| formula | symmetry | theory | computed least direct gap [eV] |
|---|---|---|---|
| hexagonal CdZrMo2S6 | P6_3/m | r2SCAN | 0.54 |